At the r2SCAN+D3(BJ) level, VSn2S4Se2 in Cm (spins alternating (010) planes) shows a magnetic moment of 0.00 μ_B/atom.

According to r2SCAN, Rh5Co in P2/m (spins parallel) has a magnetic moment of 0.70 μ_B/atom.

According to r2SCAN+rVV10, SrCuO2 in Cmcm has a magnetic moment of 0.25 μ_B/atom.

At the r2SCAN level, β-iron monoboride shows a magnetic moment of 1.03 μ_B/atom. Experiment gives it a saturation moment per atom of 0.56 μB (extrapolated to 0 K).